First-principles data

CH2CHCHC(ads) → CHCHCHC(ads) + H(ads) on Al-terminated θ-phase CuAl2(001) by RPBE//rev-vdW-DF2 → energy barrier for the surface reaction from the adsorbed initial state 1.39 eV
CCCC* dissociation into CCC* and C* on the Si-terminated IrSi(011) surface (lattice parameters b < a < c) by r²SCAN+rVV10//rev-vdW-DF2 (remark: the same calculation in rev-vdW-DF2 missed its lab check; the barrier may be too low, as DFT didn't follow the whole path) → energy barrier for the surface reaction from the adsorbed initial state 1.90 eV